First-principles data

Task: estimate the DFT (r2SCAN) result for Zr on Al's site next to a vacancy of N in wurtzite AlN [P63mc] (in its lowest form at each charge) (remark: not checked against measurements).
Answer: transition level above valence band (+1/0) 2.70 eV, pressure coefficient of the transition level's height above the valence band (+1/0) 3 meV/GPa and pressure coefficient of the transition level's depth below the conduction band (+1/0) 39 meV/GPa

Q: What does r2SCAN ΔSCF give for the (V$_{O}$–Mg$_{In}$) defect complex in c-In$_{2}$O$_{3}$ (charge +1, on the In site with 6 O at 2.13 to 2.23 Å, atom: Mg with 5 O at 2.01 to 2.13 Å, part of the defect) (remark: such values missed their lab check, which had only other elements; the frozen core may make Mg's shifts 10 to 20% too large)?
A: The core-level Mg 2p binding-energy shift (relative to Mg on In's site at charge -1) is 0.79 eV, the initial-state part of the Mg 2p shift (relative to Mg on In's site at charge -1) is 0.83 eV and the final-state (screening) part of the Mg 2p shift (relative to Mg on In's site at charge -1) is -0.04 eV.

Q: What does harmonic transition-state theory on r2SCAN+rVV10//rev-vdW-DF2 give for the CH$_{3}$C(CH$_{2}$)(CH$_{3}$)NH$_{2}$* + O* → CH$_{3}$C(CH)(CH$_{3}$)NH$_{2}$* + OH* step on the (110) surface of Mo (remark: the same calculation in rev-vdW-DF2 missed its lab check on barriers)?
A: The log10 of the forward rate constant in s⁻¹ (200 °C, per site at unit coverages) is -0.5, the log10 of the forward rate constant in s⁻¹ (300 °C, per site at unit coverages) is 1.9, the log10 of the forward rate constant in s⁻¹ (400 °C, per site at unit coverages) is 3.6 and the log10 of the backward rate constant in s⁻¹ (300 °C, per site at unit coverages) is 5.6.

Q: What does DFT (PBEsol) give for 3-atom Pt cluster on the Ti(0001) surface (lowest-energy structure lying parallel to the surface) (remark: includes a change of the slab's own moment; the program warned about an electronic state; the slab's magnetism may be an artefact)?
A: The shortest Pt-Pt distance within the cluster is 2.84 Å, the shortest distance to a surface Ti atom is 2.40 Å, the net Hirshfeld spin moment on the cluster is 0.0 μB and the adhesion energy against the free cluster frozen in this shape (positive if bound) is 18.46 eV.